{"formula": "RbLi2Br3", "sg": "Cmc21", "xc": "DFT (r2SCAN)", "calculated E_g (direct) [eV]": 5.06}
{"formula": "cesium bismuth fluoride CsBi₂F₇", "sg": "No. 225", "xc": "hybrid DFT (HSE06)", "calculated E_g (direct) [eV]": 2.49}
{"formula": "PbVO3", "sg": "P4mm", "xc": "r2SCAN+U", "calculated E_g (direct) [eV]": 1.86}
{"formula": "tetragonal CsAuBr3 perovskite", "sg": "I4/mmm", "xc": "HSEsol", "calculated E_g (direct) [eV]": 1.24, "theoretical density [g/cm3]": 5.56, "decomposition energy (negative if stable) [meV atom⁻¹]": -34, "measured": "optical gap 1.6 eV (distorted perovskite, optical reflectivity)"}